First-principles data

- SnPtPd2 (P4/mmm), -1.5% biaxial strain in the (001) plane: HSE06 average Fermi velocity 3.077 10⁵ m/s, strain energy Es 6.265 meV per atom, average in-plane normal stress (+ tensile, − compressive) -4.340 GPa
- HfK2Cl2I4 (C2/m), +2.4% uniaxial strain along [001], other dimensions held: PBEsol average ε∞ 3.895, direction-averaged n(0) 1.974
- Zn2Pd2Ca (I4/mmm): HSE12s lowest zone-centre optic mode frequency (negative when imaginary) 78.13 cm^-1
- Nb5ZrN6 (P-6m2): PBEsol phonon-induced electrical resistivity parallel to the basal plane at 300 K 19.71 μΩ cm, phonon-induced electrical resistivity in the c direction at 300 K 30.65 μΩ cm, total EPC strength λ 0.216, mean free path of electrons at 300 K 11.16 nm
- BaZnO2 (Cmcm), +2% biaxial strain in the (010) plane, other dimensions held: PBEsol+D3(BJ) strain energy Es 8.692 meV per atom, average in-plane normal stress (+ tensile, − compressive) 4.382 GPa
- SiSn (R3m): HSE06 computed Eg 1.0 eV
- Al2Mn7 (P-3m1): r2SCAN (remark: doubtful) volume per atom 13 Å³ per atom
- LaNaSSe (R3m): PET-OMat-S (machine-learned potential) volume per atom 27 Å³ per atom
- SnPtMg2 (P63/mmc): LDA volume per atom 19 Å³ per atom
- La2PtSe (R-3m): PBEsol elastic tensor component C13 55.03 GPa, elastic tensor component C33 121.9 GPa, elastic tensor component C44 25.41 GPa, VRH Poisson's ratio 0.330, isotropic aggregate VP 3.592 km s⁻¹, isotropic aggregate VS 1.809 km s⁻¹
- Al2GaP3 (P3m1), -2.4% uniaxial strain along [0001]: r2SCAN computed Eg 1.7 eV
- RhTi6Te2 (P-62m): SCAN volume per atom 18 Å³ per atom